monoclinic CrNbO4 (chromium niobate) (space group No. 12), (001) slab, terminated by 2 O over Cr, from the bulk band edges by r2SCAN+U -> valence band maximum below the vacuum level 6.06 eV